Computed values

According to r2SCAN+rVV10 with HSE06 band edges, I41/amd CaCrO4(100) on P42/mnm MgF2(100) has an E_v(film) - E_v(substrate) of 2.22 eV and an E_c(film) - E_c(substrate) of -3.85 eV.
At the r2SCAN+rVV10 level, P63/mmc La(0001) on F-43m BAs(110) shows a smallest cross-interface atomic separation of 2.49 angstrom and a potential step due to the interface dipole of -1.75 eV.
According to a dielectric-dependent hybrid + spin-orbit coupling, the KTaO3/KTa0.25Sb0.75O3 heterojunction, strained to KTaO3 (001) has an E_v(first layer) - E_v(second layer) of 0.233 eV, a calculated band gap of the first layer of 3.775 eV and a calculated band gap of the second layer of 2.982 eV.
According to HSE06 + spin-orbit coupling, the GaSb/InAlAs (In fraction 0.8125) heterojunction, strained to InAs (001) has an E_c(second layer) - E_c(first layer) of -0.680 eV, an E_v(first layer) - E_v(second layer) of 0.658 eV, a calculated band gap of the first layer of 0.610 eV and a calculated band gap of the second layer of 0.589 eV.
According to r2SCAN+rVV10 with HSE06 band edges, In2Se3-oct/HfS3 bilayer (remark: this method failed a lab check: barrier for holes) has an E_v(bottom layer) - E_v(top layer) of 0.304 eV.
According to r2SCAN with hybrid band edges, Zn0.8Ti0.2O1.2/GaN (remark: a learned potential made the glass) has a hole injection barrier of 0.605 eV.
At the r²SCAN level, a solid solution of strontium in ruthenium shows a d(SFE)/dc of -60.896 mJ/m² per at.%, a stacking-fault energy γ_SF of the unalloyed metal of 702.062 mJ/m² and a lattice volume expansion per solute atom of 11.875 Å3.
According to r²SCAN, Al2O3 with a crystalline Pd3Pt overlayer, interfacial oxygen 7 nm⁻² (remark: a learned potential made the glass; this method failed its lab check) has an effective work function of 7.042 eV.
According to r2SCAN+rVV10, orthorhombic Si2N2O(110) on a tetragonal WSi2(001) substrate (remark: this method missed its lab check) has a total (electronic + ionic) out-of-plane dielectric constant of the film of 5.93.
According to r2SCAN+rVV10 with HSE06 band edges, the hexagonal SrPd5(11-21)/orthorhombic AlGaN2(010) [wurtzite (10-10)] contact (remark: this method failed a lab check: a barrier's change between two metals on one substrate) has an n-type Schottky barrier height of 2.48 eV and a p-type Schottky barrier height of 1.91 eV.
According to r2SCAN+rVV10, orthorhombic Ca3SiO(110) on an orthorhombic BaAu2P4(011) substrate has a work of separation W_sep of 1.74 J/m^2, a smallest cross-interface atomic separation of 2.28 angstrom and a potential step due to the interface dipole of -1.66 eV.
At the r2SCAN+rVV10 level, monoclinic TaSb2(10-1) on an orthorhombic Ag2GeO3(010) substrate shows a smallest cross-interface atomic separation of 1.90 angstrom and a potential step due to the interface dipole of -0.27 eV.
According to r2SCAN with hybrid band edges, amorphous La0.6Si0.4O1.46N0.16 on 4H-SiC (remark: a learned potential made the glass) has a hole injection barrier of 0.919 eV.
At the HSE06 level, Sb in place of N at the interface of Pt(001) on GaN(0001) (1.42×10¹⁴ per cm²) (remark: a nearly equal site gives another shift; a lone dopant may differ; an idealized interface; the same calculation in r2SCAN failed its lab check on Si and Ge) shows an energy change on moving the impurity from the main interface site to the N site in the bulk of GaN of 5.08 eV, a relative energy for N-site substitution in the fourth GaN atomic layer (main interface site = 0) of 4.68 eV and an energy of the dopant on an interfacial N site with respect to the main interface site of 0.00 eV.
At the r2SCAN+rVV10 with HSE06 band edges level, the rhombohedral Ca2AsI(10-11)/tetragonal ZnSnP2(110) interface shows an E_v(film) - E_v(substrate) of -0.16 eV and an E_c(film) - E_c(substrate) of 0.23 eV.
At the r2SCAN with HSE06 band edges level, Pd on a Ge(001) substrate shows an n-type Schottky barrier height of 0.59 eV and a p-type Schottky barrier height of 0.07 eV. In the lab, Pd on Ge shows a Schottky barrier for electrons of 0.463 eV (single crystal, (111) face, 298 K, mean of many contacts, n-type Sb-doped 2.5e15 cm-3, C-V).